Simulation summary

tetragonal Pr₂Hf₂O₅S₂ (#139)
functional: MACE-MPA-0 (machine-learned potential)
lowest optical phonon at the zone centre (negative if imaginary): 47.18 cm⁻¹

orthorhombic BeCu₂GeS₄ (#40)
functional: DFT (PBEsol)
remark: doubtful: it relaxed to a cell whose proportions differ from the given one's by over 8%
mean electron mass: 0.35 m_e